{"compound": "monoclinic In4Zn4PO9", "space_group": "Cm, #8", "system": "well-separated dopants", "method": "DFT (r2SCAN)", "minimum P–P separation [Å]": 5.348}
{"compound": "Ba2Ga4PSe7", "space_group": "C222", "system": "close pair", "method": "hybrid DFT (HSE06)", "minimum P–P separation [Å]": 3.808}
{"compound": "monoclinic Ga6In6PN9As2", "space_group": "Pm, #6", "system": "small pair separation", "method": "DFT (r2SCAN)", "minimum P–P separation [Å]": 3.539}
{"compound": "triclinic Si27PC4", "space_group": "P1, #1", "system": "well-separated dopants", "method": "DFT (r2SCAN)", "remark": "doubtful: the cells may differ in a second way, such as a distortion that only some of them made, so their differences needn't come from the stated change", "minimum P–P separation [Å]": 4.363}
{"compound": "triclinic Ti5Zr3PN7", "space_group": "P1, #1", "system": "small pair separation", "method": "DFT (r2SCAN)", "minimum P–P separation [Å]": 2.853}
{"compound": "Mg3Cd3Hg9P2Te13", "space_group": "P1", "system": "far pair", "method": "DFT (r2SCAN)", "minimum P–P separation [Å]": 7.746}
{"compound": "monoclinic Sn12Ti3S15P2Se13", "space_group": "Cm, #8", "system": "small pair separation", "method": "r²SCAN+D3(BJ)", "minimum P–P separation [Å]": 3.793}
{"compound": "monoclinic Nb2Ta4Si2C7P", "space_group": "Pm, #6", "system": "small pair separation", "method": "DFT (r2SCAN)", "minimum P–P separation [Å]": 3.256}